Q: What does r2SCAN give for Ga4V7O16 (#166)?
A: The mass per unit volume is 4.55 g/cm³, the energy relative to the most stable decomposition products is 51 meV/atom, the E_coh is 5.70 eV per atom and the electronic density of states at the Fermi level N(EF) is 0.33 per eV per atom.

Task: estimate the r2SCAN+rVV10 result for Ac5Sb4F3 (P-1).
Answer: mass per unit volume 7.53 g/cm³ and E_coh 5.23 eV per atom

Task: estimate the r2SCAN result for ScHf3N5 (#8).
Answer: mass per unit volume 9.37 g/cm³, energy relative to the most stable decomposition products 43 meV/atom and E_coh 7.17 eV per atom

Q: What does r2SCAN give for Pt9Au6B2 (#157)?
A: The mass per unit volume is 18.97 g/cm³, the energy relative to the most stable decomposition products is 26 meV/atom, the E_coh is 5.04 eV per atom and the electronic density of states at the Fermi level N(EF) is 0.38 per eV per atom.